At the G0W0@ωB97X-D3(BJ)//ωB97X-D3(BJ) level, gaseous Pd(OAc)2 (name: bis(acetato)palladium) (remark: not checked against measurements) shows an IE of occupied level 1, numbered from the top with degenerate levels merged of 9.7 eV, an IE of occupied level 2, numbered from the top with degenerate levels merged of 10.0 eV, an IE of occupied level 3, numbered from the top with degenerate levels merged of 10.3 eV, an IE of occupied level 4, numbered from the top with degenerate levels merged of 11.0 eV, an IE of occupied level 5, numbered from the top with degenerate levels merged of 11.0 eV and an IE of occupied level 6, numbered from the top with degenerate levels merged of 11.6 eV.
According to G0W0@ωB97X-D3(BJ)//ωB97X-D3(BJ), gaseous Cu(NH3) (name: amminecopper) (remark: not checked against measurements) has an IE of occupied level 1, numbered from the top with degenerate levels merged of 5.6 eV, an IE of occupied level 2, numbered from the top with degenerate levels merged of 8.0 eV, an IE of occupied level 3, numbered from the top with degenerate levels merged of 8.5 eV, an IE of occupied level 4, numbered from the top with degenerate levels merged of 8.8 eV, an IE of occupied level 5, numbered from the top with degenerate levels merged of 13.1 eV and an IE of occupied level 6, numbered from the top with degenerate levels merged of 13.5 eV.
According to G0W0@ωB97X-D3(BJ)//ωB97X-D3(BJ), gaseous NO2 (name: nitrogen dioxide) (remark: not checked against measurements) has an IE of occupied level 1, numbered from the top with degenerate levels merged of 11.4 eV, an IE of occupied level 2, numbered from the top with degenerate levels merged of 13.0 eV, an IE of occupied level 3, numbered from the top with degenerate levels merged of 13.8 eV, an IE of occupied level 4, numbered from the top with degenerate levels merged of 14.1 eV, an IE of occupied level 5, numbered from the top with degenerate levels merged of 18.3 eV and an IE of occupied level 6, numbered from the top with degenerate levels merged of 19.0 eV.
According to G0W0@ωB97X-D3(BJ)//ωB97X-D3(BJ), gaseous SiH2(PMe3) (name: dihydrido(trimethylphosphine)silicon) has an IE of occupied level 1, numbered from the top with degenerate levels merged of 7.4 eV, an IE of occupied level 2, numbered from the top with degenerate levels merged of 10.2 eV, an IE of occupied level 3, numbered from the top with degenerate levels merged of 10.6 eV, an IE of occupied level 4, numbered from the top with degenerate levels merged of 12.7 eV, an IE of occupied level 5, numbered from the top with degenerate levels merged of 14.4 eV and an IE of occupied level 6, numbered from the top with degenerate levels merged of 14.9 eV.
According to G0W0@ωB97X-D3(BJ)//ωB97X-D3(BJ), gaseous NHF (name: fluorohydridonitrogen) (remark: not checked against measurements) has an IE of occupied level 1, numbered from the top with degenerate levels merged of 12.2 eV, an IE of occupied level 2, numbered from the top with degenerate levels merged of 12.7 eV, an IE of occupied level 3, numbered from the top with degenerate levels merged of 13.3 eV, an IE of occupied level 4, numbered from the top with degenerate levels merged of 16.6 eV, an IE of occupied level 5, numbered from the top with degenerate levels merged of 17.1 eV and an IE of occupied level 6, numbered from the top with degenerate levels merged of 17.5 eV.
At the G0W0@ωB97X-D3(BJ)//ωB97X-D3(BJ) level, gaseous SnMe2(CF3) (name: dimethyl(trifluoromethyl)tin) (remark: not checked against measurements) shows an IE of occupied level 1, numbered from the top with degenerate levels merged of 8.4 eV, an IE of occupied level 2, numbered from the top with degenerate levels merged of 10.6 eV, an IE of occupied level 3, numbered from the top with degenerate levels merged of 10.6 eV, an IE of occupied level 4, numbered from the top with degenerate levels merged of 10.9 eV, an IE of occupied level 5, numbered from the top with degenerate levels merged of 11.0 eV and an IE of occupied level 6, numbered from the top with degenerate levels merged of 14.4 eV.
At the G0W0@ωB97X-D3(BJ)//ωB97X-D3(BJ) level, gaseous EtSH (name: ethanethiol) shows an IE of occupied level 1, numbered from the top with degenerate levels merged of 9.3 eV, an IE of occupied level 2, numbered from the top with degenerate levels merged of 11.8 eV, an IE of occupied level 3, numbered from the top with degenerate levels merged of 13.0 eV, an IE of occupied level 4, numbered from the top with degenerate levels merged of 13.6 eV, an IE of occupied level 5, numbered from the top with degenerate levels merged of 14.3 eV and an IE of occupied level 6, numbered from the top with degenerate levels merged of 15.2 eV.
At the G0W0@ωB97X-D3(BJ)//ωB97X-D3(BJ) level, gaseous Ni(OH)(dmamp) (name: (1-dimethylamino-2-methyl-2-propoxo)(hydroxo)nickel) (remark: not checked against measurements) shows an IE of occupied level 1, numbered from the top with degenerate levels merged of 8.7 eV, an IE of occupied level 2, numbered from the top with degenerate levels merged of 9.1 eV, an IE of occupied level 3, numbered from the top with degenerate levels merged of 9.2 eV, an IE of occupied level 4, numbered from the top with degenerate levels merged of 9.3 eV, an IE of occupied level 5, numbered from the top with degenerate levels merged of 9.8 eV and an IE of occupied level 6, numbered from the top with degenerate levels merged of 9.9 eV.
At the G0W0@ωB97X-D3(BJ)//ωB97X-D3(BJ) level, gaseous Ge(OEt)3 (name: triethoxogermanium) (remark: not checked against measurements) shows an IE of occupied level 1, numbered from the top with degenerate levels merged of 8.4 eV, an IE of occupied level 2, numbered from the top with degenerate levels merged of 10.2 eV, an IE of occupied level 3, numbered from the top with degenerate levels merged of 10.5 eV, an IE of occupied level 4, numbered from the top with degenerate levels merged of 11.0 eV, an IE of occupied level 5, numbered from the top with degenerate levels merged of 11.3 eV and an IE of occupied level 6, numbered from the top with degenerate levels merged of 11.8 eV.
At the G0W0@ωB97X-D3(BJ)//ωB97X-D3(BJ) level, gaseous ScCp (name: (cyclopentadienyl)scandium) (remark: not checked against measurements) shows an IE of occupied level 1, numbered from the top with degenerate levels merged of 5.7 eV, an IE of occupied level 2, numbered from the top with degenerate levels merged of 5.9 eV, an IE of occupied level 3, numbered from the top with degenerate levels merged of 8.9 eV, an IE of occupied level 4, numbered from the top with degenerate levels merged of 13.1 eV, an IE of occupied level 5, numbered from the top with degenerate levels merged of 13.3 eV and an IE of occupied level 6, numbered from the top with degenerate levels merged of 13.7 eV.
At the G0W0@ωB97X-D3(BJ)//ωB97X-D3(BJ) level, gaseous RhCl(CO)3 (name: tricarbonylchlororhodium) (remark: not checked against measurements) shows an IE of occupied level 1, numbered from the top with degenerate levels merged of 9.2 eV, an IE of occupied level 2, numbered from the top with degenerate levels merged of 9.5 eV, an IE of occupied level 3, numbered from the top with degenerate levels merged of 9.9 eV, an IE of occupied level 4, numbered from the top with degenerate levels merged of 10.4 eV, an IE of occupied level 5, numbered from the top with degenerate levels merged of 11.2 eV and an IE of occupied level 6, numbered from the top with degenerate levels merged of 11.6 eV.
At the G0W0@ωB97X-D3(BJ)//ωB97X-D3(BJ) level, gaseous SeCl (name: selenium monochloride) (remark: not checked against measurements) shows an IE of occupied level 1, numbered from the top with degenerate levels merged of 9.3 eV, an IE of occupied level 2, numbered from the top with degenerate levels merged of 9.6 eV, an IE of occupied level 3, numbered from the top with degenerate levels merged of 10.5 eV, an IE of occupied level 4, numbered from the top with degenerate levels merged of 12.7 eV, an IE of occupied level 5, numbered from the top with degenerate levels merged of 13.1 eV and an IE of occupied level 6, numbered from the top with degenerate levels merged of 13.6 eV.
At the G0W0@ωB97X-D3(BJ)//ωB97X-D3(BJ) level, gaseous BH2(SiH3) (name: (silyl)borane) shows an IE of occupied level 1, numbered from the top with degenerate levels merged of 11.1 eV, an IE of occupied level 2, numbered from the top with degenerate levels merged of 12.3 eV, an IE of occupied level 3, numbered from the top with degenerate levels merged of 12.7 eV, an IE of occupied level 4, numbered from the top with degenerate levels merged of 13.5 eV, an IE of occupied level 5, numbered from the top with degenerate levels merged of 16.8 eV and an IE of occupied level 6, numbered from the top with degenerate levels merged of 18.7 eV.
According to G0W0@ωB97X-D3(BJ)//ωB97X-D3(BJ), gaseous Ni(C2H4) (name: (ethylene)nickel) (remark: not checked against measurements) has an IE of occupied level 1, numbered from the top with degenerate levels merged of 6.6 eV, an IE of occupied level 2, numbered from the top with degenerate levels merged of 6.9 eV, an IE of occupied level 3, numbered from the top with degenerate levels merged of 7.2 eV, an IE of occupied level 4, numbered from the top with degenerate levels merged of 7.9 eV, an IE of occupied level 5, numbered from the top with degenerate levels merged of 10.5 eV and an IE of occupied level 6, numbered from the top with degenerate levels merged of 12.6 eV.
According to G0W0@ωB97X-D3(BJ)//ωB97X-D3(BJ), gaseous SnMeBr (name: bromo(methyl)tin) has an IE of occupied level 1, numbered from the top with degenerate levels merged of 8.8 eV.
At the G0W0@ωB97X-D3(BJ)//ωB97X-D3(BJ) level, gaseous HfClBr (name: bromochlorohafnium) (remark: not checked against measurements; spin-contaminated) shows an IE of occupied level 1, numbered from the top with degenerate levels merged of 7.9 eV, an IE of occupied level 2, numbered from the top with degenerate levels merged of 11.3 eV, an IE of occupied level 3, numbered from the top with degenerate levels merged of 11.8 eV, an IE of occupied level 4, numbered from the top with degenerate levels merged of 12.4 eV, an IE of occupied level 5, numbered from the top with degenerate levels merged of 13.7 eV and an IE of occupied level 6, numbered from the top with degenerate levels merged of 23.6 eV.